Simulation summary

Q: What does r2SCAN+rVV10 give for BCl3 adsorbed on fluorinated wurtzite ZnO(0001), with 5.6 bridging F per nm² (coverage 0.92 per nm², intact) (remark: the slab has an unscreened polarization field; a bond of the surface opens)?
A: The shortest Cl(adsorbate)-Zn(surface) bond length is 2.39 angstrom, the shortest B(adsorbate)-F(surface) bond length is 1.40 angstrom and the maximum adsorption-induced B–Cl bond length change is 0.184 angstrom.